- SnGeS2 (P4/mmm): rSCAN E_f -0.2 eV atom⁻¹
- Pt2AgZn (P4/mmm): r2SCAN meta-GGA E_f -0.3 eV atom⁻¹